Simulation summary

amorphous InGaZnO₄, O atom (neighbours Ga at 1.87 Å (which has 4 O), Ga at 1.92 Å (5 O), In at 2.09 Å (5 O); 2.91 Å from the defect) at an O vacancy (charge 0; the missing O was bonded to 2 In and 1 Ga; nearest metals In at 1.4 Å, Ga at 1.7 Å, In at 2.2 Å, Ga at 3.7 Å and Ga at 3.7 Å), 1 eV broadening, energy scale calibrated to ZnO's measured peak by LAK with a full core hole on r²SCAN geometries (remark: not checked against measurements; a learned potential made the glass) → peak cross-section of the O K-edge absorption (1st of 2 peaks) 1.19 Mb, peak cross-section of the O K-edge absorption (2nd of 2 peaks) 0.54 Mb